First-principles data

| Formula | Space group | System | Method | Remark | Result |
|---|---|---|---|---|---|
| polar Pca2₁ phase of ZrO2 with 6.25 cat.% Ga and compensating vacancies on 1.56% of O sites | - | (111) thin film under +1% epitaxial strain, equal biaxial, one Zr30Ga2O63 SQS supercell, single-domain, Cartesian 1 along the longest lattice vector of the polar cell, 3 along +P with fluorite as the zero of polarization | PBEsol | not checked against measurements | piezoelectric constant d33,f of a clamped film (along its normal) -0.97 pm/V |
| Ta_Ir defect 4.4 Å beneath the Al/Ir-terminated (110) surface of IrAl | - | - | r2SCAN+rVV10 on rescaled rev-vdW-DF2 geometries | the same calculation in rev-vdW-DF2 missed its lab check on pure metals | substitution energy (Ta taken from solid Ta, Ir returned to solid Ir) 3.25 eV |
| wurtzite GaN | P63mc | vacancy of Ga, net spin 2 μB at charge -1 and 1 μB at charge -2 | HISS | such values missed their lab check | vertical emission energy if radiative (electron capture at charge -1) 1.06 eV; vertical photoionization energy (electron release from charge -2) 2.49 eV; vertical emission energy if radiative (hole capture at charge -2) 1.57 eV; vertical photoionization energy (hole release from charge -1) 2.99 eV |
| H2O2_ad → 2 OH_ad on Rh(111) | - | - | r2SCAN+rVV10//rev-vdW-DF2 | not checked against measurements; the slab's lower magnetic state isn't used | reaction energy (each species adsorbed separately) -3.21 eV |
| the gas-phase dissociative ionization e⁻ + MoCp2Br → MoCp2 + Br⁺ + 2 e⁻ | - | - | PBE0-D3(BJ)//ωB97X-D3(BJ) | not checked against measurements | thermochemical threshold energy at 0 K 14.69 eV |
| Ir(111) with adsorbed Zn(C2H5)F | - | - | detailed balance with unit sticking on optB88-vdW//rev-vdW-DF2 | the same calculation in rev-vdW-DF2 missed its lab check on binding energies; some starts fell apart, so it may be short-lived | log10 of the desorption rate constant in s⁻¹ (200 °C) 1.7; log10 of the desorption rate constant in s⁻¹ (300 °C) 4.1; log10 of the desorption rate constant in s⁻¹ (400 °C) 5.8 |
| amorphous InGaZnO_x (In/Ga/Zn molar ratio 1/2/1) | - | O atom (bonded to 1 In and 3 Zn; 2.48 Å from the defect) at an O vacancy holding one H (charge -1; as H on metal; the missing O was bonded to 1 In, 1 Ga and 1 Zn; nearest metals Ga at 1.7 Å, In at 2.1 Å, Zn at 2.5 Å, Ga at 2.9 Å and Ga at 3.1 Å) | r2SCAN | such values missed their lab check; a learned potential made the glass; it may ionize in a larger cell; metals trap two of the electrons, and in HSE06 such forms are almost never as stable as charge +1 | quadrupole coupling C_Q of ¹⁷O 2.12 MHz; field-gradient asymmetry η 0.72 |
| amorphous MoO3 slab model of molybdenum native oxide with 4.1 OH/nm² compared to an amorphous SiO2 slab with 4.1 OH/nm² | - | initial uptake of bis(tert-butylimido)bis(dimethylamido)molybdenum with no inhibitor, partial pressure of the precursor: 10 Pa | transition-state theory on r2SCAN+rVV10 (no better than guessing on published processes) | this method missed its lab check on sticking probabilities; first steps on ideal surfaces, not a film's selectivity; one patch of a glass that a learned potential made; the slab has a lower form; this approach missed its lab check on selectivity; uptake on SiO2 may be too high; uptake on oxidised Mo may be too high | log10 of the uptake rate on oxidised Mo over that on SiO2 (150 °C) 0.0; log10 of the uptake rate on oxidised Mo over that on SiO2 (250 °C) 0.0; log10 of the uptake rate on oxidised Mo over that on SiO2 (350 °C) 0.0 |